Simulation summary

* Sm₂OS₂ (space group P2₁/c): r2SCAN highest polar longitudinal optical phonon frequency 481 cm^-1
* Ag2ZnSiSe4 (space group I-4): r2SCAN highest polar longitudinal optical phonon frequency 413 cm^-1
* Au₃NbTe₂Se₂ (space group Cmm2): r2SCAN and r2SCAN+rVV10 highest polar longitudinal optical phonon frequency 275 cm^-1
* KNb₃O₈ (space group Cmcm): r2SCAN highest polar longitudinal optical phonon frequency 1000 cm^-1
* SrFeIrO₅ (space group P1̄): PBEsol+U highest polar longitudinal optical phonon frequency 737 cm^-1
* BaDyFe₄O₇ (space group P1): r2SCAN+U and HSE06 highest polar longitudinal optical phonon frequency 649 cm^-1
* BaMoO4 (space group I41/amd): r2SCAN highest polar longitudinal optical phonon frequency 926 cm^-1
* MoPO₄ (space group Cmcm): r2SCAN+U and HSE06 highest polar longitudinal optical phonon frequency 1196 cm^-1
* BaAlSiH (space group P3m1): r2SCAN highest polar longitudinal optical phonon frequency 1364 cm^-1
* Cs₂ZrMo₃O₁₂ (space group C2/c): r2SCAN highest polar longitudinal optical phonon frequency 973 cm^-1
* Ba2InRuO6 (space group Fm-3m): r2SCAN and HSE06 highest polar longitudinal optical phonon frequency 721 cm^-1
* RhV3S6 (space group P-1): r2SCAN+U and PBEsol+U highest polar longitudinal optical phonon frequency 371 cm^-1
* ScVO₂(SeO₃)₂ (space group P2₁/c): r2SCAN highest polar longitudinal optical phonon frequency 1062 cm^-1
* AgGaAl₄S₈ (space group P4̄2m): r2SCAN highest polar longitudinal optical phonon frequency 515 cm^-1
* CaCrF₅ (space group C2/c): r2SCAN+U and HSE06 highest polar longitudinal optical phonon frequency 713 cm^-1
* NaZnMoO₄(OH) (space group Pnma): r2SCAN highest polar longitudinal optical phonon frequency 3537 cm^-1
* Ge3N4 (space group P31c): r2SCAN highest polar longitudinal optical phonon frequency 909 cm^-1
* CaZnGeO₄ (space group Cmcm): r2SCAN highest polar longitudinal optical phonon frequency 808 cm^-1
* Ba₂Hf₃Se₈ (space group C2/m): r2SCAN and r2SCAN+rVV10 highest polar longitudinal optical phonon frequency 238 cm^-1
* o-SiP₂ (space group Pnma): r2SCAN and r2SCAN+rVV10 highest polar longitudinal optical phonon frequency 544 cm^-1
* Th₂N₂S (space group P3̄m1): r2SCAN highest polar longitudinal optical phonon frequency 609 cm^-1
* Sb2Te2Se (space group R3m): r2SCAN and r2SCAN+rVV10 highest polar longitudinal optical phonon frequency 182 cm^-1
* RhSF (space group P3m1): r2SCAN and r2SCAN+rVV10 highest polar longitudinal optical phonon frequency 472 cm^-1
* CsAsF6 (space group R-3): r2SCAN highest polar longitudinal optical phonon frequency 722 cm^-1